When a Rb2PoCl6(1 0 1) slab [I4/m] (6.0 Å thick film) is calculated with PBEsol, the EA is 3.40 eV.
When a SrCF(0 1 0) slab [C2/m] (4.1 Å thick film) is calculated with PBEsol, the EA is 1.56 eV.
When a free-standing 2D crystal of SbTeBr [P3m1] (1-layer) is calculated with N12 (remark: doubtful), the EA is 4.75 eV.
When a Ba4SbTe2Br(1 0 0) slab [I4/mmm] (13.8 Å thick film) is calculated with LDA, the EA is 2.87 eV.
When the (11-20) surface of HgGaSbTe [R3m] (8.9 Å film) is calculated with LDA, the EA is 4.36 eV.
We ran PBEsol+U on a VAlF5(0 0 1) slab [Immm] (7.6 Å thick film) and found that its EA is 4.24 eV.
We ran HSE06 on a sheet of Cr2Se2ClI [Pmm2] (1 layer) (remark: doubtful) and found that its EA is 5.67 eV.
When a Ti2SnO6(11-20) slab [P-31m] (10.0 Å thick film) is calculated with r2SCAN, the EA is 5.05 eV.
When the (100) surface of BaCrO4 [I41/amd] (11.7 Å film) is calculated with PBEsol, the EA is 4.45 eV.
When a KNaCu2Te2(11-20) slab [P-3m1] (6.6 Å thick film) is calculated with HISS, the EA is 2.38 eV.
We ran rVV10 on a free-standing 2D crystal of MoSTe [Pmmn] (2-layer) and found that its EA is 4.26 eV.
When a free-standing 2D crystal of MoNCl3 [P-1] (1-layer) is calculated with N12, the EA is 5.91 eV.
When a free-standing 2D crystal of SnWMoS6 [Cm] (2-layer) is calculated with HISS+SOC, the EA is 4.97 eV.
We ran HISS on the (100) surface of SrTe3 [P-421m] (7.8 Å film) and found that its EA is 3.92 eV.
We ran HSE06 on a Cd3Zn2Se2Te3(11-20) slab [R3m] (6.5 Å thick film) and found that its EA is 3.58 eV.
We ran r²SCAN+SOC on a sheet of ZrSnS4 [Pmn21] (1 layer) and found that its EA is 6.26 eV.
When a RhTaO4(0 0 1) slab [P2/c] (5.1 Å thick film) is calculated with BEEF-vdW, the EA is 5.67 eV.
We ran r²SCAN+D3(BJ)-ATM on a Ga4BNP4(0 1 0) slab [Cm] (7.2 Å thick film) and found that its EA is 4.04 eV.
When a Ga4AlN3P2(1 0 0) slab [C2] (15.4 Å thick film) is calculated with PBEsol, the EA is 4.82 eV.
We ran HISS on a NaGeP(11-20) slab [P6_3mc] (7.2 Å thick film) and found that its EA is 2.89 eV.
We ran LDA on a MgCN2(0 1 0) slab [Pnma] (8.1 Å thick film) and found that its EA is 2.16 eV.
When an In4HgSe3(1 1 0) slab [Pmn2_1] (12.0 Å thick film) is calculated with HSE06, the EA is 3.69 eV.
We ran rVV10 on a free-standing 2D crystal of In2Te5(II) (3-layer) and found that its EA is 4.40 eV.
When a post-perovskite MgGeO3(1 1 0) slab [Cmcm] (10.8 Å thick film) is calculated with PBEsol, the EA is 4.43 eV.
When the (010) surface of Ca2SnSe4 [Pbam] (11.7 Å film) is calculated with PBEsol, the EA is 4.62 eV.
We ran r²SCAN+rVV10 on a free-standing 2D crystal of TiMo2S6 [Cm] (2-layer) and found that its EA is 6.14 eV.
When a (001)-cut slab of FeF2 (film thickness ~10 Å) is calculated with PBEsol (remark: not the ground state), the EA is 4.72 eV.
When a Zn3SeTe2(0 1 0) slab [Cc] (6.3 Å thick film) is calculated with HISS+SOC, the EA is 3.32 eV.
We ran PBEsol on a BaSiSe3(0 0 1) slab [C2/m] (21.3 Å thick film) and found that its EA is 2.75 eV.
When the (11-20) surface of wurtzite CdO [P63mc] (5.4 Å film) is calculated with PBEsol+D3, the EA is 4.90 eV.
We ran HSE06 on a Mg2Cd3Te5(1 0 0) slab [I-4m2] (9.2 Å thick film) and found that its EA is 3.41 eV.
We ran r²SCAN+rVV10 on a CsCdAs(1 0 0) slab [P4/nmm] (11.5 Å thick film) and found that its EA is 2.42 eV.